Computed values

When PtCs2F6(11-20) surface (P-3m1, trigonal) (slab thickness = 12.4 Å) is calculated with DFT-HSE06, the mean distance to the nearest neighbour is 2.171 Å, the distance between the film's outermost nuclei is 11.81 Å and the shortest distance between two atoms is 1.920 Å. When a (100) film of Ca3Mg2Zn2 (about 11 Å thick (on the ordered crystal's own axes)) is calculated with DFT-r2SCAN, the work function is 3.20 eV. We ran OFR2 on Ti5AuIn4 (P4/mmm) (remark: doubtful: it includes the strain energy of another functional's geometry) and found that its formation energy is -0.26 eV per atom. When Al3Fe2Mn(101) surface (P4/mmm, tetragonal) (slab thickness = 8.1 Å) is calculated with DFT-PBEsol, the density of states within about 0.2 eV of the Fermi level is 1.082 states/eV per atom and the largest spin moment on one atom is 2.698 μB.